LAK run on Hf2 Mg1 O5 (Cmcm) (remark: doubtful: it includes the strain energy of another functional's geometry) finished: E_form = -3.7 eV/atom
r2SCAN run on Ge1 O4 Pb1 (Pnc2) finished: E_form = -1.3 eV/atom
PET-MAD-S 1.6 (machine-learned potential) run on Ge3 Pd2 Si3 Sr2 (C2) finished: E_form = -0.5 eV/atom
r2SCAN run on Hf2 Se10 V1 Zr2 (C2/m), ultrathin sheet, 1 layer thick (remark: doubtful: it includes the strain energy of another functional's geometry) finished: E_form = -1.4 eV/atom
PBEsol run on B1 Co6 Sn2 (Fm-3m) finished: E_form = -0.1 eV/atom
r²SCAN+rVV10 run on Cl2 Ga1 I2 Y1 (P-1) finished: E_form = -1.7 eV/atom
r2SCAN run on Au4Sn2Bi3 (C2/m) finished: E_form = 0.0 eV/atom
r2SCAN run on ordered Sn0.6Si0.2Ge0.2 (R3m) finished: E_form = 0.1 eV/atom
rSCAN run on ordered Zr1.5Ti1.5Ir (R32) (remark: doubtful: it includes the strain energy of another functional's geometry) finished: E_form = -0.5 eV/atom
PBEsol run on Fe6 Ge6 Mn1 (P6/mmm) finished: E_form = -0.2 eV/atom
N12 run on Pt3Ni4Al7 (P4/mmm) finished: E_form = -0.8 eV/atom
r2SCAN run on As1 Ge2 Sb3 Zn2 (C2) finished: E_form = -0.1 eV/atom
HSE06 run on Br5 Cs2 I1 K4 (Cmmm) finished: E_form = -1.9 eV/atom
r2SCAN run on AgIn3 (P-6m2) finished: E_form = 0.0 eV/atom
revTPSS run on Br3 Cl5 Mo2 O2 (P1) (remark: doubtful: it includes the strain energy of another functional's geometry) finished: E_form = -1.0 eV/atom
MACE-MPA-0 (machine-learned potential) run on Ge2 Sb1 Se3 (P21/m) (remark: doubtful: it includes the strain energy of another functional's geometry) finished: E_form = -0.1 eV/atom
LDA run on Ac4 Br1 Cl3 O4 (I4mm) (remark: doubtful: it includes the strain energy of another functional's geometry) finished: E_form = -3.5 eV/atom
LDA run on Ca5 Mg4 Y1 (P4/mmm) (remark: doubtful: it includes the strain energy of another functional's geometry) finished: E_form = 0.0 eV/atom
r2SCAN run on Mo5 Nb1 Pt2 (P-4m2) finished: E_form = -0.2 eV/atom
r2SCAN run on forsterite (Mg2SiO4) (Pnma) finished: E_form = -3.1 eV/atom; vs lab value: formation enthalpy -2174 kJ/mol (298 K)
HSE06 run on PdNi2B (Cmcm) (remark: doubtful: it includes the strain energy of another functional's geometry) finished: E_form = -0.2 eV/atom
PBEsol run on Co6 Fe4 Ni5 Pd1 (P1) finished: E_form = 0.0 eV/atom
HSE06 run on O4 Rb4 Rh1 (C2/m) finished: E_form = -1.1 eV/atom
HSE06 run on Ca2 Ni2 Zn1 (Immm) (remark: doubtful: it includes the strain energy of another functional's geometry) finished: E_form = -0.2 eV/atom
HSE06 run on Ge1 Si5 (R32) finished: E_form = 0.0 eV/atom
MACE-MPA-0 (machine-learned potential) run on WPt12 (Im-3) finished: E_form = -0.1 eV/atom
PBEsol run on Ag4 Mg1 Ni1 Pd3 (Imm2) finished: E_form = -0.1 eV/atom
WC run on MgLaCuAsP (Cm) (remark: doubtful: it includes the strain energy of another functional's geometry) finished: E_form = -0.8 eV/atom
r²SCAN+SOC run on Ba2 La1 Rh1 (P4/nmm) (remark: doubtful: it includes the strain energy of another functional's geometry) finished: E_form = -0.4 eV/atom
PET-OMat-S (machine-learned potential) run on Ge1 Ni1 P3 (Cc) finished: E_form = -0.2 eV/atom
vdW-DF run on CoPtIr2Ge2Si6 (Pm) (remark: doubtful: it includes the strain energy of another functional's geometry) finished: E_form = -0.2 eV/atom
PBEsol+D3(BJ) run on S2 Se1 Sn2 Te1 (Pm), ultrathin sheet, 1 layer thick (remark: doubtful: it includes the strain energy of another functional's geometry) finished: E_form = -0.2 eV/atom